Simulation summary

crystal  case  theory  remark  result
zinc-blende ZnS(110), with one H2S for each top Zn, a third of them split into SH and H  Br atom (bonded to Zn of the surface; accepting 2 H bonds from S) of reacted HBr (split into Br (on Zn) and H (on S)), coverage 0.82 per nm²  PBEsol ΔSCF on r²SCAN+rVV10 geometries  its lab check passed, but had no case like this; the surface is metastable, as it has a lower form; other products may be lower  binding energy E<sub>b</sub> of the bromine 3d5/2 level with respect to the vacuum level of the surface without adsorbates (calibrated to one measured line) 73.34 eV
bare Ir(111)  Br atom (bonded to Ti, and to Ir of the surface; one of 3 alike) of intact adsorbed TiBr4, coverage 0.98 per nm²  r²SCAN ΔSCF on r²SCAN+rVV10 geometries  its lab check passed, but had no case like this  Br 3d5/2 binding energy (referenced to the Fermi level, calibrated to one measured line) 68.57 eV